First-principles data

- Zn diffusion along the Σ9 (114)[1-10] symmetric tilt grain boundary in bcc Mo: r2SCAN meta-GGA (remark: this method missed its lab check) substitutional zinc energy relative to the most stable zinc state there 0.00 eV, energy of the Zn_Mo–v_Mo pair above the most favourable Zn configuration there 1.55 eV, relative energy of the Zn interstitial or interstitialcy, referenced to the most stable Zn state there 1.11 eV